Simulation summary

r2SCAN predicts that a Zn atom (bonded to 4 O at 1.95 to 2.04 Å) in amorphous InZnO_x (In/Zn = 1/1) (defect-free, quenched sample 5) (remark: such values missed their lab check; a learned potential made the glass) has an electric quadrupole interaction constant C_Q(⁶⁷Zn) of 17.6 MHz and an electric-field-gradient (EFG) asymmetry η of 0.34.
DD-r2SCAN predicts that Cl on O's site in Cu2O [Pn-3m] (net spin 0 μB at charge +1 and 1 μB at charge 0) (remark: it has rearranged away from the named sites; one charge is never the lowest (negative U)) has a trap level E<sub>t</sub> − E<sub>v</sub> (+1/0) of 1.27 eV and a trap depth E<sub>c</sub> − E<sub>t</sub> (+1/0) of 0.87 eV.
CCSD(T)//ωB97X-D3(BJ) gives the gas-phase protolysis WO(CH3O)Cl3 + CH3OH → WO(CH3O)2Cl2 + HCl (remark: the same calculation in ωB97M-V missed its lab check on transition metals' reaction enthalpies) a ΔH<sub>rxn</sub> at 298 K of -29.8 kJ/mol.
HSE06 on r2SCAN geometries gives an O atom (bonded to 2 Ga and 1 Zn; 2.77 Å from the defect) at an O vacancy with one H 2.4 Å away (charge -1; as H on metal; the missing O was bonded to 3 Ga; the metals nearest to the vacant site are Ga at 1.5 Å, Ga at 1.7 Å, Ga at 2.1 Å, Ga at 3.1 Å and Zn at 3.4 Å) in amorphous Ga-Zn oxide (Ga:Zn = 5:1) (remark: such values missed their lab check; a learned potential made the glass; metals trap two of the electrons) an electric quadrupole coupling constant C_Q of the O-17 nucleus of 5.64 MHz.
r2SCAN gives the C<sub>O</sub>-Ta<sub>Hf</sub> associate in ferroelectric orthorhombic HfO<sub>2</sub> (charge -3, at a 4-fold site of O, C1 symmetry) a C–Ta bond length at the defect of 1.971 angstrom and a net spin magnetic moment of 0 μ_B.
a mean-field microkinetic model on r2SCAN+rVV10//rev-vdW-DF2 (worse than guessing on published processes) gives Mo thermal ALD on Mo(321) (precursor: Mo(C6H5C2H5)2, reactant: N<sub>2</sub>H<sub>4</sub>) (doses: 10 Pa for 2 s then 100 Pa for 10 s, with 5 s purges, PhEt: ethylbenzene) (remark: this model missed its lab check; every site acts as a step edge in the model; the precursor already loosens a ligand as it lands; the model has no sink for the precursor's carbon, so any that stays limits growth; saturation is unsure, as dense layers rebuild the surface; no growth of Mo, with solid MoN favoured; that may be false, as this functional puts deposition too far uphill; the lack of growth may be false, as a ligand can't leave in the model) a net Mo gain per ALD cycle at a substrate temperature of 100 °C of 0.00 atoms/nm².
HSE06 gives the P<sub>Si</sub>-P<sub>Si</sub> associate in sinoite (Si<sub>2</sub>N<sub>2</sub>O) (in its lowest form at each charge) (remark: not checked against measurements) a (0/-2) charge transition level above the VBM at -1.5% hydrostatic volume change of 5.538 eV, a (0/-2) charge transition level above the VBM at +1.5% hydrostatic volume change of 5.381 eV, a CTL (0/-2) referenced to the valence band edge, -2% in-plane biaxial strain on (001) of 5.613 eV, a CTL (0/-2) referenced to the valence band edge, +2% in-plane biaxial strain on (001) of 5.322 eV, a CTL (0/-2) referenced to the valence band edge at -1% strain, uniaxial loading along [100] of 5.500 eV and a CTL (0/-2) referenced to the valence band edge at +1% strain, uniaxial loading along [100] of 5.414 eV.
PBEsol on rescaled r2SCAN geometries predicts that migration of the Ar interstitial in Ti<sub>5</sub>Si<sub>3</sub> (titanium silicide) [P6<sub>3</sub>/mcm] (remark: not checked against measurements) has an E<sub>m</sub> (3D diffusion, without ZPE) of 5.82 eV and an energy barrier to diffusion in 3D with zero-point vibrational energy from r2SCAN of 5.82 eV.
r2SCAN with a full core hole predicts that an O atom (neighbours Ga at 1.89 Å (which has 4 O), Ga at 1.92 Å (4 O), Ga at 1.94 Å (4 O); 2.19 Å from the defect) at an O vacancy (charge +2; the missing O was bonded to 3 Ga; nearest metals Ga at 1.7 Å, Ga at 1.9 Å, Ga at 2.5 Å, Ga at 3.3 Å and Zn at 3.3 Å) in amorphous GaZnO_x (Ga/Zn = 2/1) (remark: such values missed their lab check; a learned potential made the glass; includes a lasting rearrangement of the glass) has an O K-edge NEXAFS onset shift referenced to the same atom without the defect of 0.45 eV and a defect-induced shift of the same atom's O K-edge absorption centroid of -0.33 eV.
r2SCAN on r2SCAN+rVV10 geometries predicts that the adsorbed product of the step O-Zr(NMe2)3* + O → O-Zr(NMe2)2(NMeCH2)* + OH (earlier: Zr(NMe2)4 binds at O-H and loses NMe2 as HNMe2) on OH-terminated α-cristobalite SiO<sub>2</sub>(101) bearing 4.9 single Si–OH groups per square nanometer (coverage 0.61 per nm²) (remark: the product may have lower forms) has a vacuum level with the adsorbate relative to that of the adsorbate-free surface of -0.37 eV.
r2SCAN + T-matrix and Boltzmann transport gives the C<sub>O</sub> defect in monoclinic ZrO<sub>2</sub> (threefold O site, charge -2, no free-carrier scattering, averaged over directions) (remark: this method missed its lab check on dopants that give free carriers; the defect's scattering is probably a little low; the host's anharmonic force constants fit less well than usual) a defect concentration for a 10% reduction in lattice thermal conductivity at 300 K of 8.2e+19 cm⁻³.
r2SCAN on HSE06 geometries predicts that the Sc<sub>Al</sub> defect in alpha-Al<sub>2</sub>O<sub>3</sub> [R-3c] (charge -1, spin 1/2, about C1 symmetry, nucleus: O with 4 Al at 1.85 to 1.97 Å, 3.32 Å from the atom with the most spin, mean of 2 alike) (remark: in a test radical the isotropic part was over 25% off the all-electron value) has an isotropic ¹⁷O hyperfine constant A<sub>iso</sub> of -27.4 MHz and an anisotropic part b of the ¹⁷O hyperfine interaction (A∥ = a<sub>iso</sub> + 2b) of -1.33 MHz.
DD-r2SCAN gives the Al<sub>Ge</sub>-Al<sub>Ge</sub> associate in rutile GeO<sub>2</sub> (in its lowest form at each charge) (remark: the supercell may bias an open shell's anisotropy; not checked against measurements) a minimum principal component of the elastic dipole tensor for q = 0 (positive = expansive) of -7.8 eV, a middle principal value of the elastic dipole tensor P<sub>ij</sub> at q = 0 (positive = expands the crystal) of 2.3 eV and a maximum eigenvalue of the elastic dipole tensor P<sub>ij</sub> for q = 0 (positive = expansive) of 12.8 eV.
HSE06 gives C substituting for O, with H added, near the a-HfO<sub>2</sub>/a-In<sub>3</sub>GaZn<sub>2</sub>O<sub>8</sub> interface (6.4 Å into the amorphous In3GaZn2O8 from interface 2) (remark: one site in one model; one charge is only metastable; the passivant doesn't stay bonded at the defect; includes a wider rearrangement of the stack; this method missed its lab check) a thermodynamic charge-state transition energy (+7/+6) measured from the valence band top of amorphous In<sub>3</sub>GaZn<sub>2</sub>O<sub>8</sub> of 3.92 eV and a thermodynamic charge-state transition energy (+5/+4) measured from the valence band top of amorphous In<sub>3</sub>GaZn<sub>2</sub>O<sub>8</sub> of 4.35 eV.
r2SCAN+rVV10 gives NaCl-type AlN with 4.17% B and 4.17% La substitution on the cation sublattice (stress-free, one quasi-random Al44B2La2N48 cell) (remark: this method missed its lab check) a total energy difference with respect to the wurtzite phase of 420.4 meV per formula unit.
optB88-vdW//rev-vdW-DF2 predicts that the reaction Si3H8* → SiH3SiH2SiH2* + H* on Ni/Si-terminated NiSi(111) precovered with 8.6 CO per nm² (1.16 nm² cell) (remark: the same calculation in rev-vdW-DF2 missed its lab check on clean surfaces' barriers; the surface itself rearranges; the layer rearranges into a higher form than its reference, and a lower one may exist; the saddle is mainly another motion than the bond's breaking; it binds differently on the clean surface) has a transition-state energy relative to that on the clean surface, both referenced to the gas phase of 1.09 eV.
LC-ωPBE-D3(BJ)/SMD//B3LYP-D4 gives attack by H<sub>2</sub>O<sub>2</sub>, with retention of its O–O bond, that ruptures the Y–O bond of an YF<sub>2</sub>(H<sub>2</sub>O)-OY(OH)<sub>2</sub>(H<sub>2</sub>O) cluster representing Y<sub>2</sub>O<sub>3</sub> in aqueous medium (3 further explicit waters, etchant at 1 mol/L, a second alternative to the lowest path found, a path on which the metal first binds the new group) (remark: this method missed its lab check; the metal has fewer neighbors than in many solids, so may react far more easily than its film; the metal may hold too few waters; ωB97M-V's barriers on metals are below measured ones; forms with a further bridge, which can be much lower, were left out) a Gibbs free energy of activation ΔG‡ at 25 °C for the greatest climb from the reactants or any previously reached minimum of 42.0 kJ/mol.
r2SCAN on HSE06 geometries predicts that the Si<sub>N</sub>-Si<sub>N</sub> associate in beta-Si<sub>3</sub>N<sub>4</sub> (charge -1, spin 1/2, on the N site with 3 Si at a mean 1.73 Å and the N site with 3 Si at a mean 1.73 Å, about C1 symmetry, nucleus: Si with 4 N at 1.70 to 1.77 Å, 2.99 Å from the atom with the most spin) (remark: this charge is never the stable one) has a spin density integrated over the atom's Voronoi cell of 0.019 electrons.
optB88-vdW//rev-vdW-DF2 predicts that the reaction Ru(acac)2(CO)* → Ru(acac)2* + CO* on Al/Ru-terminated RuAl(110) (acac: acetylacetonate) (remark: this method puts whole depositions too far uphill) has a reaction energy relative to isolated adsorbed species, without coadsorbate interactions of -0.27 eV.
r2SCAN+rVV10 predicts that one H2 molecule in non-crystalline MgAl<sub>2</sub>O<sub>4</sub> (at one cell's bottleneck, in a ring of 4 Al and 4 O atoms, centred 1.66 Å from the nearest atom of the undisturbed glass, closest contact H to O 1.93 Å, at the transition state) (remark: a learned potential made the glass; bonds of the glass change; a lower path may be missing) has a Bader charge q<sub>mol</sub> of the molecule of -0.05 e, a separation of the bonded atoms in the molecule of 0.738 angstrom, a maximum atomic displacement of the glass of 0.60 angstrom and an energy cost of deforming the glass of 0.53 eV.
r2SCAN predicts that an O atom (bonded to 1 In, 2 Ga and 1 Zn at 1.88 to 2.42 Å) in amorphous phase of In-Ga-Zn-O with 2:3:1 cation stoichiometry (defect-free, quenched sample 3) (remark: such values missed their lab check; a learned potential made the glass) has an electric quadrupole coupling constant C_Q of the O-17 nucleus of 3.51 MHz and an electric-field-gradient (EFG) asymmetry η of 0.73.
PBEsol predicts that the band of the antisymmetric In-C stretch of CH3 bonded to In (one mode per cell) at the reacting site after the step InMe3 → InMe2* + Me* on clean Rh(111) (1.0 nm² cell) (remark: such values missed their lab check in r2SCAN+rVV10; the product may have lower forms) has an ω<sub>harm</sub> of 466 cm⁻¹.
DD-RSH-CAM gives the Ta<sub>i</sub> defect in HfZrO<sub>4</sub> (hafnium zirconium oxide) [P-1] (an ordered alloy) (remark: a lower state may be missing; spin-orbit coupling matters here, and is left out; less sure for a partly filled d or f shell; a charge may not be stable; this method missed its lab check) a trap level E<sub>t</sub> − E<sub>v</sub> (+1/0) of 5.36 eV, a trap depth E<sub>c</sub> − E<sub>t</sub> (+1/0) of 1.17 eV, a trap level E<sub>t</sub> − E<sub>v</sub> (0/-1) of 5.59 eV and a trap depth E<sub>c</sub> − E<sub>t</sub> (0/-1) of 0.93 eV.
r2SCAN predicts that an O atom (bonded to 1 Ga and 3 Zn; 2.24 Å from the defect) at interstitial H (charge -1; as a hydroxyl; nearest metals Zn at 2.2 Å, Zn at 2.4 Å, Zn at 2.4 Å, Zn at 2.4 Å and Zn at 2.7 Å) in amorphous GaZnO_x (Ga/Zn = 1/2) (remark: such values missed their lab check; a learned potential made the glass; metals trap two of the electrons, and in HSE06 such forms are almost never as stable as charge +1; includes a lasting rearrangement of the glass) has an electric quadrupole coupling constant C_Q of the O-17 nucleus of -2.56 MHz and an electric-field-gradient (EFG) asymmetry η of 0.54.